Simulation summary

Crystal, Symmetry, Theory, Result
BiSiTe₃, P3̄1m, r2SCAN+rVV10, shear modulus 12.6 GPa; Young's modulus 32.0 GPa; Poisson ratio 0.27; density 6.11 g/cm³; hydrostatic bulk modulus 20.6 GPa; universal anisotropy index 2.2
SrCuAuP, P4/nmm, r2SCAN meta-GGA, plasma frequency 4.49 eV; rms Fermi velocity 6.32 ×10⁵ m/s; resistivity times mean free path 19.0 ×10⁻¹⁶ Ω m²; lowest plasma frequency 1.60 eV; highest plasma frequency 5.38 eV; resistivity times mean free path along best axis 13.5 ×10⁻¹⁶ Ω m²
Ra₂ZnBi₂, Ibam, r2SCAN+rVV10 shifted to the HSE06 gap, calculated onset above band gap 0.08 eV; onset of direct absorption at 10 per μm 1.46 eV; direct absorption at 589 nm 35 per μm; efficiency of an ideal solar cell 0.5 μm thick by direct absorption 24.0 %
Tm₆Ni₂Ga, Immm, r2SCAN meta-GGA, unscreened plasma energy of free electrons 1.81 eV; least unscreened plasma energy over polarisations 1.62 eV; lowest plasmon 13.96 eV; plasmonic quality −ε1/ε2 at 633 nm 0.16; sunlight absorbed by an opaque piece 42 %; daylight through a 10 nm film 26 %